r²SCAN+rVV10 run on Sc2GeSe in No. 166 finished: mass density = 4.85 g/cm³, E_hull (compound itself excluded from the hull) = 6 meV/atom, E_coh = 5.24 eV atom⁻¹, electronic density of states at the Fermi level N(E_F) = 0.15 per eV per atom
r2SCAN run on ordered CuTe0.25S0.75 in No. 31 finished: net magnetization = 0.00 μB per atom
r2SCAN run on Ti8C3N4 in No. 12, spin-orbit: if heavy finished: r2SCAN resistivity of a square wire of width 8 nm at room temperature, including any spin-orbit correction = 40.8 μΩ-cm
Boltzmann equation in the hybrid HSE06 run on Sr3P4 in No. 43 finished: ratio of coherences' conductivity κ_C to total lattice thermal conductivity at room temperature (Boltzmann equation, HSE06) = 7.19 %, anisotropy factor κ_lat(max)/κ_lat(min) at room temperature from the BTE with the HSE06 hybrid functional = 1.25, LTC in the most thermally resistive direction at room temperature from the phonon Boltzmann equation at the HSE06 level = 1.87 W m-1 K-1, mean ratio of phonon linewidth to phonon frequency at room temperature from the Boltzmann equation with HSE06 force constants = 2.03 %, directionally averaged HSE06 κ_L at room temperature = 2.11 W m-1 K-1
HSE06 run on CuPS in Pnma finished: net magnetization = 0.00 μB per atom
r²SCAN+rVV10 run on InZrS2 in P-3m1, (0001) surface finished: γ_surf = 0.31 J m-2
r2SCAN run on Cu2Al2Te3Se(11-1) surface in No. 5 finished: γ_surf = 0.40 J m-2
Boltzmann equation in r²SCAN, with Bi's mass set to 74.9 run on AcBi in No. 225, temperature: 300, mass of: Bi, mass: 74.9 finished: κ_lat anisotropy ratio (max/min) at room temperature from the r2SCAN phonon BTE with mass substitution on a single element = 1.00, mean relative phonon linewidth at room temperature (BTE, r2SCAN, one element's mass changed) = 0.70 %, relative coherence contribution to the lattice thermal conductivity at room temperature (BTE, r2SCAN, one element's mass changed) = 0.00 %, 4-phonon to total scattering rate ratio τ_4ph⁻¹/τ_tot⁻¹ for heat-carrying modes with one element's mass rescaled (phonon BTE, r2SCAN, 300 K) = 12.0 %, mean free path above which phonons carry half of the heat at room temperature (Boltzmann transport equation, r²SCAN, altered mass for one element) = 60.8 nm